First-principles data

Calculations on Ba1 Bi1 Br1 O2(100) surface (space group I4mm, #107) (film 8.1 angstroms in thickness) with DFT (PBE) yield an ionization potential (IP) of 4.84 eV.
Calculations on Cu2 In1 La1 O4 (space group C2/m, #12) with SevenNet-l3i5 (machine-learned potential) yield a Voigt–Reuss–Hill shear modulus of 26.19 GPa, a Hill Young's modulus E_H of 72.45 GPa, a ν_H of 0.383, a longitudinal wave velocity of the polycrystalline aggregate of 4.927 km/s, a polycrystalline shear wave velocity of 2.146 km/s and a Debye temperature Θ_D from the average sound velocity of 285.0 K.
With DFT-LDA, we obtain for O6 Se2 Si1 (space group P21/c, #14) a lattice parameter a of 4.895 Å, a unit cell dimension b of 6.469 Å, a c of 8.474 Å, a crystal density of 4.223 g/cm^3, a mean nearest-neighbor separation of 1.726 Å and a ∠(a, c) of the conventional cell of 124.2 °.
Calculations on sphalerite-type CdSe(110) surface (film 13.2 angstroms in thickness) with DFT (PBE) yield an electron affinity (EA) of 4.60 eV. When CdSe (P63mc) is measured, the electron affinity is 4.95 eV (approximate value).
With r2SCAN meta-GGA, we obtain for V_Al^{0} (next to 3 As and 1 P) in ordered AlP0.25As0.75 (space group Amm2, #38) (64-atom supercell) a mean outward NN displacement Δr around the defect of -0.086 Å and a maximum atomic displacement in the host lattice of 0.136 Å.
Calculations on Ta_Nb in Mo1 Nb1 S4 (space group P-6m2, #187) (biaxial ε_∥ = +3% on (0001), doping level 1/4) with PBE+D3(BJ) yield a substitution energy of -0.06 eV.
With DFT-LDA, we obtain for O1 S1 Sn1(001) surface (space group P213, #198) (film 11.5 angstroms in thickness) an electron affinity (EA) of 5.49 eV.
Calculations on S_N (site 1 of 4) in C1 Hf2 N4 Ti3 (space group R3m, #160) (25% S doping) with DFT (PBEsol) yield a density of states within about 0.4 eV of the Fermi energy of 0.386 states/eV per atom.